Calculated properties

According to BLYP, CoIn2 (Cmc21, No. 36) (pressure: 7.5 GPa) (remark: doubtful: it includes the strain energy of another functional's geometry) has an enthalpy relative to the Fddd phase of 57.25 meV atom⁻¹.